Calculated properties

GGA-PBEsol gives trigonal intermetallic Fe3Pt2Ni5 (No. 156) a density ρ of 11.89 g/cm³, a ⟨dNN⟩ of 2.481 Å, a unit-cell edge length a of 2.585 Å, a lattice parameter c of 20.54 Å and a mean bond length between the Pt site and its 12 nearest neighbours of 2.622 Å.
HSE gives tetragonal Ba3GeSe4 (No. 123) a density ρ of 4.970 g/cm³, a ⟨dNN⟩ of 3.072 Å, a unit-cell edge length a of 4.568 Å, a lattice parameter c of 12.82 Å and a mean bond length between the Se site and its 6 nearest neighbours of 3.222 Å.